Within PBEsol + Kubo-Greenwood, Mn randomly substituted for Ru in elemental ruthenium (space group P6₃/mmc, #194) (defect-to-lattice-site ratio 3.1:100, initial spin moments aligned parallel, no thermal displacements, directional average) (remark: the extrapolation to zero broadening is over 20% unsure; may be somewhat high, as the method gives the perfect crystal a resistivity too; functionals differ widely on it) is found to have a spin-resolved residual resistivity for spin aligned with the starting magnetization of 1.4 μΩ cm and a spin-down residual resistivity (spin antiparallel to the initial moments) of 2.4 μΩ cm.

An N atom (bonded to 2 C and Si) of intact adsorbed SiMe2(NMe2)2 on HfO₂(001) (monoclinic, fluorinated, bridging F: 7.6 nm⁻²) (areal coverage of 0.95 per square nanometer) was studied in r2SCAN on r2SCAN+rVV10 geometries (remark: one of several forms of this termination; the surface is metastable, as it has a lower form), where its ground-state q_Bader(N) equals -1.55 e, its q_Bader(N) with the core hole (hole charge included) equals -1.33 e and its adsorbate Bader electron gain in the core-hole state (overstates charge transfer) equals 0.10.

Substitutional Sc on the Mg site in MgZn₇Se₈ (space group F4̄3m, #216) (alloy with an ordered atomic arrangement) was studied in DD-RSH-CAM (remark: a further charge may be stable; this method missed its lab check), where its highest stable defect charge state equals 1 e and its q_min (lowest stable charge state) equals 0.00 e.

Within PBEsol ΔSCF on HSE06 geometries, a Zr atom (bonded to 4 O at 1.94 to 2.01 Å; 2.4 Å from the defect's centre; 1.1 Å into the amorphous ZrO2 from the interface) at an O vacancy (charge +2; 1.1 Å into the amorphous Al2O3 from the interface) in a stack of a-ZrO₂/a-Al₂O₃ stack (remark: atoms' shifts narrowly missed their lab check; one small model of the interface) is found to have a XPS binding-energy shift of Zr 3d from the same atom's defect-free value of 0.54 eV, a Zr 3d core-level shift in the initial-state approximation, with respect to the same atom in the absence of the defect of 0.54 eV and a screening part of the defect-induced Zr 3d core-level shift (same atom, with vs. without the defect) of 0.00 eV.

Within HSE06 on r2SCAN geometries, an O atom (bonded to 2 In and 1 Ga; 3.68 Å from the defect) at an O vacancy with one H 3.6 Å away (charge -1; as H on metal; the missing O was bonded to 3 In; the metals nearest to the vacant site are Ga at 1.7 Å, In at 1.7 Å, In at 2.3 Å, In at 3.1 Å and In at 3.1 Å) in a-InGaZnO (In:Ga:Zn = 3:1:1) (remark: such values missed their lab check; a learned potential made the glass; it may ionize in a larger cell; metals trap two of the electrons, and in HSE06 such forms are almost never as stable as charge +1) is found to have an oxygen-17 quadrupolar coupling C_Q of 5.15 MHz.

La on Zr's site next to N on O's site in HfZrO4 (space group Pc) (an ordered alloy, in its lowest form at each charge) was studied in DD-r2SCAN (remark: its two charges lie on unlike sites or axes; not checked against measurements), where its (+/0) CTL above the VBM equals 2.24 eV, its pressure dependence of the (+1/0) level above E_V, d(E_T − E_V)/dP equals -29 meV/GPa and its linear pressure coefficient of E_CBM − ε(+1/0) equals 43 meV/GPa.

the Al adatom adsorbed above the outer S atomic plane of free-standing monolayer Janus 2H-WSSe was studied in HSE06 (remark: such sites, shapes and spins missed their lab check), where its M_tot (spin only, q = +1) equals 0.0 Bohr magnetons, its d_min(Al–S) in charge state +1 equals 2.68 Å, its height of aluminum above the surface atomic plane of the 2D layer (charge state +1) equals 1.91 Å, its Q_B(Al) at q = +1 equals 0.94 e, its M_tot (spin only, q = -1) equals 0.0 Bohr magnetons and its d_min(Al–S) in charge state -1 equals 2.56 Å.

a single germanium vacancy near the boundary between SiO₂ and (001) Si₀.₅Ge₀.₅ pseudomorphically strained to silicon (4.9 Å into Si₀.₅Ge₀.₅ from interface 1, local environment 2 Ge + 2 Si) was studied in HSE06 (remark: one site in one model; the defect moves or rebonds away from this site; its rebonding leaves an atom further out short of a bond; not converged with the cell's size; this method missed its lab check; includes rebonding), where its vertical trap level above E_V of Si₀.₅Ge₀.₅, charge state -1 → -2 equals 0.74 eV and its mass-weighted displacement ΔQ between charge states -1 and -2 equals 15.1 amu^½ Å.